Calculated properties

According to PBEsol, Ce-doped polar orthorhombic ZrO2 (Pca2₁) with Ce on 6.25% of cation sites (epitaxially strained to the (001) plane of the polar phase at -1% biaxial strain, in its own lowest-energy orientation, single Zr30Ce2O64 SQS) (remark: not checked against measurements) has a calculated energy band gap (counting any defect levels) of 2.13 eV.
According to HSE06 on r2SCAN+rVV10 geometries, B-doped wurtzite AlN with B on 8.33% of cation sites ((0001) epitaxial film, biaxial strain of +2%, alloy modelled by one Al44B4N48 SQS, spatially uniform P reversal passing through hexagonal BN-like layers) has a calculated energy band gap (at the transition state) of 4.66 eV.